* one adsorbed W atom on a (100)-oriented Cu substrate compressed by 3% along both in-plane directions: r²SCAN+rVV10 (remark: the adatom is metastable, as it's lower once it enters or rearranges the surface; functionals disagree on its spin) closest Cu separation at the energetically most favourable adsorption site 2.50 angstrom, height above the topmost atom of the clean surface at the most stable adsorption site 1.82 angstrom, Bader charge in the most favourable adsorption site 0.27 e, abs(m<sub>s</sub>) of the adatom from Hirshfeld partitioning, lowest-energy adsorption site 3.33 Bohr magnetons